Hf on Y's site next to N on O's site in cubic Y2O3 [Ia-3] (charge 0, C1 symmetry) was studied in DFT-r2SCAN, where its N–Hf bond length at the defect equals 2.036 Å and its total magnetic moment (spin contribution) equals 0 Bohr magnetons.